DFT (r2SCAN) gives diffusion of the O interstitial or interstitialcy along the (0001) twin boundary in WC-type TaN (remark: not checked against measurements) a segregation energy from the same defect in bulk TaN (negative if bound) of 0.12 eV.